(001) zinc tin antimonide surface in P-4m2, tetragonal, film thickness 4.7 Å / PBE+D3(BJ) (remark: doubtful) / density of electronic states g(E) within roughly 0.2 eV on either side of the Fermi level: 0.304 states/eV per atom
L10 NiCu in P4/mmm, (110) surface, 7.0 Å film / DFT (r2SCAN) / density of electronic states g(E) within roughly 0.2 eV on either side of the Fermi level: 1.354 states/eV per atom
molybdenum aluminum silicide MoAlSi in P3212, trigonal, (0001) slab, film thickness 4.4 Å / DFT (LDA) (remark: doubtful) / density of electronic states g(E) within roughly 0.2 eV on either side of the Fermi level: 0.309 states/eV per atom
tin germanide SnGe in P63mc, hexagonal / DFT (LDA) (remark: doubtful) / density of electronic states g(E) within roughly 0.2 eV on either side of the Fermi level: 0.040 states/eV per atom
(110) rock-salt thorium monosulphide surface, film thickness 8.0 Å / DFT (PBEsol) (remark: doubtful) / density of electronic states g(E) within roughly 0.2 eV on either side of the Fermi level: 1.249 states/eV per atom
CoNiSbI in P3m1, (11-20) surface, 5.9 Å film / DFT (PBEsol) / density of electronic states g(E) within roughly 0.2 eV on either side of the Fermi level: 0.639 states/eV per atom
Ag3O4 in P21/c, (010) surface, 9.2 Å film / DFT (PBEsol) / density of electronic states g(E) within roughly 0.2 eV on either side of the Fermi level: 0.599 states/eV per atom
(111) L12 Pd3Ti surface, film thickness 6.7 Å / DFT (PBE) / density of electronic states g(E) within roughly 0.2 eV on either side of the Fermi level: 0.472 states/eV per atom
K2PbSiTe4 in C2/m, monoclinic / WC / density of electronic states g(E) within roughly 0.2 eV on either side of the Fermi level: 0.504 states/eV per atom
C2Hf3N in I4/mmm, tetragonal / DFT (PBEsol) / density of electronic states g(E) within roughly 0.2 eV on either side of the Fermi level: 0.196 states/eV per atom / GH: 205.7 GPa / Hill-averaged Young's modulus: 491.5 GPa / C11: 530.5 GPa / C12: 163.5 GPa / C13: 110.9 GPa
Hf2SSeTe2 in Cm, monoclinic, nanosheet, 4-layer / rev-vdW-DF2 / density of electronic states g(E) within roughly 0.2 eV on either side of the Fermi level: 0.129 states/eV per atom
Ag-Cu-Al compound AgCuAl in Imm2, orthorhombic, (100) slab, film thickness 7.6 Å / DFT (r2SCAN) / density of electronic states g(E) within roughly 0.2 eV on either side of the Fermi level: 0.242 states/eV per atom
BiMn2Sb in P-6m2, hexagonal / WC / density of electronic states g(E) within roughly 0.2 eV on either side of the Fermi level: 0.512 states/eV per atom / mean Fermi velocity ⟨vF⟩: 5.194 10⁵ m/s / spin polarisation near the Fermi level: -0.23 % / largest atomic spin magnetic moment: 3.622 μ_B
Na-Au-Pb compound NaAuPb in Fmmm, orthorhombic / DFT (PBEsol) / density of electronic states g(E) within roughly 0.2 eV on either side of the Fermi level: 0.345 states/eV per atom
strontium nickel germanide SrNi2Ge2 in I4/mmm, tetragonal, (100) slab, film thickness 4.2 Å / DFT (PBEsol) / density of electronic states g(E) within roughly 0.2 eV on either side of the Fermi level: 0.605 states/eV per atom
CoCu2Ti in P4mm, (110) surface, 8.6 Å film / DFT (r2SCAN) / density of electronic states g(E) within roughly 0.2 eV on either side of the Fermi level: 0.468 states/eV per atom
GeO4Sn, slab model of the (100) surface, film thickness ca. 10 Å, Miller indices {110} in the underlying tetragonal lattice, Te substitution at the outermost O positions / PBE+D3(BJ) (remark: doubtful) / density of electronic states g(E) within roughly 0.2 eV on either side of the Fermi level: 0.131 states/eV per atom
(100) yttrium nickel borocarbide surface in I4/mmm, tetragonal, film thickness 5.3 Å / DFT (r2SCAN) / density of electronic states g(E) within roughly 0.2 eV on either side of the Fermi level: 0.509 states/eV per atom
(110) full-Heusler Co2FeSi surface, film thickness 7.8 Å / DFT (PBE) / density of electronic states g(E) within roughly 0.2 eV on either side of the Fermi level: 0.602 states/eV per atom / spin polarisation near the Fermi level: -19.20 % / largest atomic spin magnetic moment: 2.907 μ_B
Mg-Zn-In compound Mg3ZnIn2 in P-62m, hexagonal, (010) slab, film thickness 9.9 Å / DFT (r2SCAN) (remark: doubtful) / density of electronic states g(E) within roughly 0.2 eV on either side of the Fermi level: 0.308 states/eV per atom
titanium nickel silicide TiNiSi2, slab model of the (001) surface, thickness t ≈ 10 Å (ordered-cell indices), Zr substitution at the outermost Ti sites / DFT (PBEsol) (remark: doubtful) / density of electronic states g(E) within roughly 0.2 eV on either side of the Fermi level: 0.498 states/eV per atom
Co-Fe compound CoFe, slab model of the (110) surface, slab thickness of about 10 Å / DFT (PBEsol) / density of electronic states g(E) within roughly 0.2 eV on either side of the Fermi level: 0.661 states/eV per atom / spin polarisation near the Fermi level: -52.08 % / largest atomic spin magnetic moment: 2.847 μ_B
cobalt nickel silicide Co2NiSi6 in P-3m1, trigonal, (10-10) slab, film thickness 9.8 Å / DFT (PBEsol) / density of electronic states g(E) within roughly 0.2 eV on either side of the Fermi level: 0.380 states/eV per atom
tungsten molybdenum nitride WMoN2 in P3m1, trigonal, (11-20) slab, film thickness 8.7 Å / DFT (r2SCAN) / density of electronic states g(E) within roughly 0.2 eV on either side of the Fermi level: 0.522 states/eV per atom
nickel palladium germanide NiPdGe2 in Pmn21, orthorhombic, (100) slab, film thickness 7.1 Å / DFT (PBE) / density of electronic states g(E) within roughly 0.2 eV on either side of the Fermi level: 0.445 states/eV per atom
niobium disilicide, slab model of the (0001) surface, ~9 Å thick, outermost Nb replaced by Ti / DFT (PBEsol) / density of electronic states g(E) within roughly 0.2 eV on either side of the Fermi level: 0.732 states/eV per atom
GaSe in P63/mmc, (10-10) surface, 13.3 Å film / DFT (r2SCAN) / density of electronic states g(E) within roughly 0.2 eV on either side of the Fermi level: 0.340 states/eV per atom
scandium ruthenium carbide Sc3RuC4 in Immm, orthorhombic, (100) slab, film thickness 8.2 Å / DFT (PBEsol) / density of electronic states g(E) within roughly 0.2 eV on either side of the Fermi level: 0.589 states/eV per atom
Ga2PSb in P3m1, trigonal / DFT (PBEsol) / density of electronic states g(E) within roughly 0.2 eV on either side of the Fermi level: 0.056 states/eV per atom
cobalt molybdenum germanide CoMoGe2 in P21, monoclinic, (100) slab, film thickness 9.6 Å / DFT (PBE) / density of electronic states g(E) within roughly 0.2 eV on either side of the Fermi level: 0.760 states/eV per atom
(11-20) C2SiTa surface in P63mc, hexagonal, film thickness 6.4 Å / DFT (PBEsol) / density of electronic states g(E) within roughly 0.2 eV on either side of the Fermi level: 0.262 states/eV per atom
MnP-type platinum monogermanide / DFT (PBE) / density of electronic states g(E) within roughly 0.2 eV on either side of the Fermi level: 0.249 states/eV per atom